Calculated properties

At the r²SCAN+U level, Cs3CrO4 (cesium chromium oxide) (C2) shows a Cs 5p electron count per atom (filled states) of 5.9, a cesium 5p band centre (filled states only, valence band top at zero) of -9.57 eV, a Cr 3d electron count per atom (filled states) of 4.0, a chromium 3d band centre (filled states only, valence band top at zero) of -4.94 eV, an O 2p electron count per atom (filled states) of 5.0 and an oxygen 2p band centre (filled states only, valence band top at zero) of -3.86 eV.
At the r²SCAN level, CaMgGe2O6 (C2/c) shows a ΔHf of -2.46 eV per atom.
At the HSE level, Bi2Ga2Cr2O9 (Pbam) shows a calculated Eg (direct) of 3.14 eV and a calculated Eg^SOC of 2.97 eV.
According to r²SCAN, hexagonal barium aluminate (P63) has an average volume of barium atoms by Bader partitioning of 25.3 Å3, an average volume of aluminum atoms by Bader partitioning of 3.5 Å3 and an average volume of oxygen atoms by Bader partitioning of 17.8 Å3.